Calculated properties

Compound, Symmetry, System, Theory, Specific surface energy [J m⁻²]
Si5C(100) surface, "Imm2, no. 44", 5.3 Å thin film, MACE-MPA-0 (machine-learned potential), 1.1